{"compound": "monoclinic MgCa2AsN(10-1) slab", "space_group": "P2_1/m", "method": "r²SCAN", "γ_surf [J/m²]": 0.83}